Calculated properties

CoPt3Se8 (R-3m), sheet, 1 layer by r2SCAN+rVV10 → work function φ 5.81 eV
MgWRh2 intermetallic (P4/mmm), (110) surface plane, 8.1 Å thick by HISS → work function φ 4.69 eV
α-Sr2VO4(001), 6.3 Å thick by rev-vdW-DF2 → work function φ 2.02 eV
LaPt4CuGa2 (R-3m), (11-20) surface, 6.4 Å film by BEEF-vdW → work function φ 4.56 eV